First-principles data

HSE06 predicts that zinc-site silver (Ag_Zn) in rhombohedral IGZO (space group R3m) (remark: less sure for a partly filled d or f shell; the host's gap may be too narrow) has an ε(+/0) − Ev of 1.00 eV, an Ec − ε(+/0) of 2.04 eV, an ε(0/-) − Ev of 2.14 eV and an Ec − ε(0/-) of 0.90 eV.
PBEsol predicts that CoB (space group Pnma) (r2SCAN structure, axes b < c < a) (remark: it has a gap, or nearly one, in some functional, so may be no metal) has a mean Fermi velocity vF of 1.50 ×10⁵ m/s.
rev-vdW-DF2//r2SCAN+rVV10 gives PH3 on an initially clean (10-10) surface of AlN (molecular adsorbate, areal density 1.08 nm⁻²) (remark: not checked against measurements) an adsorption energy, negative when adsorption is favourable of -1.04 eV.
r2SCAN with spin–orbit coupling + Boltzmann transport with a constant mean free path predicts that tetragonal YRu4Sn6 (space group I-42m) (at the r2SCAN equilibrium geometry) (remark: not checked against measurements) has a transverse orbital magnetoresistance Δρ/ρ at Bλ = 100 T nm (averaged over three axes) of 1.2 %, a transverse orbital magnetoresistance Δρ/ρ at Bλ = 1000 T nm (averaged over three axes) of 39 %, a longitudinal orbital magnetoresistance Δρ/ρ at Bℓ = 100 T nm, averaged over three axes of 0.63 % and a longitudinal orbital magnetoresistance Δρ/ρ at Bℓ = 1000 T nm, averaged over three axes of 19 %.
rev-vdW-DF2 predicts that solid Ir(C11H18P)(CO) (C11H18P has SMILES CCP(CC)CCc1cc[cH-]c1) (molecular crystal, space group Pna21, 4 formula units per primitive cell, hypothetical packing copied from the Rh analogue) has a mean bond length ⟨d(Ir–C)⟩ of 2.223 Å, a mean bond length ⟨d(Ir–P)⟩ of 2.237 Å, a closest approach of carbon and hydrogen atoms in different molecules of 2.57 Å, a closest intermolecular H···H contact of 2.16 Å, a closest intermolecular C···C contact of 3.36 Å and a closest approach of iridium and carbon atoms in different molecules of 4.22 Å.
r2SCAN-D4//ωB97X-D3(BJ) gives the gas-phase DEA reaction CoFCl + e⁻ → CoCl + F⁻ (remark: not checked against measurements) a thermochemical threshold Eth(0 K) of 1.78 eV.
r2SCAN+rVV10 gives a P4mm BaTiO3(001) slab between two SrO-terminated SrRuO3(001) electrodes held at the same potential (9 cation planes thick, ending in TiO2, cubic perovskite SrRuO3 strained to fit the film, abrupt single-domain model, polarity named as it started, planes counted from the interface that the polarization points away from) (remark: not checked against measurements; the film lost most of its polarization as it relaxed) a polar cation–anion offset (out of plane, cation plane no. 7) of 0.01 Å, a polar cation–anion offset (out of plane, cation plane no. 8) of 0.01 Å and a polar cation–anion offset (out of plane, cation plane no. 9) of -0.02 Å.
ωB97M-V//r2SCAN+rVV10 gives the reaction Al(C2H5)2* + F* → Al vacancy + AlF(C2H5)2(g) at a top Al atom (originally bonded to 3 F and 3 O) on fluorinated α-Al2O3(0001) with 10.2 F/nm² (1.37 nm² cell of a rebuilt version of the surface) (remark: not checked against measurements; a state may be metastable; the starting site has a lower form; the surface has many rebuilt forms, and lower ones may exist) a ΔE_des of the etch product of 3.67 eV.
r2SCAN gives an O atom (bonded to 4 In; 2.40 Å from the defect) at an O vacancy holding two H (charge 0; as two H on metals; the missing O was bonded to 4 In; nearest metals In at 2.1 Å, In at 2.2 Å, In at 2.7 Å, In at 3.0 Å and In at 3.5 Å) in amorphous InZnO_x (In/Zn = 2/1) (remark: such values missed their lab check; a learned potential made the glass; the structure isn't a minimum in HSE06) a ¹⁷O quadrupole coupling C_Q (eQV_zz/h) of -1.94 MHz and a quadrupole asymmetry parameter η of 0.86.
harmonic transition-state theory on RPBE//rev-vdW-DF2 predicts that *N2H4 → *NH2NH + *H on Mo(110) predosed with bromine to 6.2 atoms nm⁻² (slab area 1.12 × 10⁻¹⁴ cm² per cell) (remark: any barrier to entering the layer is left out) has a common logarithm of the reaction probability per surface collision from the gas phase at 300 °C, layer blocking not included of -6.0.
HSE06 predicts that oxygen-site carbon (C_O) in baddeleyite (zirconium(IV) oxide) (charge +2, spin 1, on the O site with 3 Zr at a mean 2.09 Å, about C1 symmetry, nucleus: O with 4 Zr at 2.15 to 2.28 Å, 2.67 Å from the atom with the most spin) (remark: this charge is never the stable one; the ground state is unsure) has a site-projected net spin of p character (PAW sphere) of 0.024 electrons.
r2SCAN gives Be-doped m-Hf0.5Zr0.5O2 (P21/c), 6.25 cat% Be, with 3.12% compensating O vacancies (relaxed lattice parameters and positions (zero stress), one Hf15Zr15Be2O62 SQS, no configurational averaging) (remark: not checked against measurements) an energy above the polar orthorhombic phase (Pca2_1) of -50.6 meV per formula unit.
optB88-vdW//rev-vdW-DF2 gives the decomposition AlBr2* → AlBr* + Br* over Al-terminated γ-TiAl(110) (remark: the same calculation in rev-vdW-DF2 missed its lab check) an activation energy (Ea) relative to the adsorbed reactant state of 0.28 eV.
HSE06 predicts that F_O in amorphous In-Ga-Zn-O (In:Ga:Zn = 2:1:1) (site: O, original bond lengths: O–Zn 1.99 and 2.02 Å, O–In 2.15 and 2.17 Å) (remark: a learned potential made the glass; not checked against measurements; one site in one model; includes a lasting rearrangement of the glass) has an Ec − ε(+/-) of -0.24 eV.
harmonic transition-state theory on RPBE//rev-vdW-DF2 gives the reaction CH2CNHCH2* → CH2CNHCH* + H* on Co(0001) a lg(k_fwd/s⁻¹) at 200 °C of 9.3, a lg(k_fwd/s⁻¹) at 300 °C of 10.0, a lg(k_fwd/s⁻¹) at 400 °C of 10.5 and a log₁₀(k_−1/s⁻¹), reverse step, per site with θ = 1 for each reacting adsorbate, T = 300 °C of 8.6.
PBEsol + Boltzmann transport with a constant mean free path predicts that monoclinic YCI (space group C2/m) (after r2SCAN structural relaxation, unit cell with b < a < c) (remark: the same calculation in r2SCAN missed its lab check; without dispersion, so weakly bound layers or chains may lie too far apart; so anisotropic that a polycrystal's value can lie far from the mean; numerically unsure, as it hardly conducts in one direction) has an apparent carrier concentration from the magnitude of the mean Hall coefficient at 295 K of 0.242 ×10²² cm⁻³.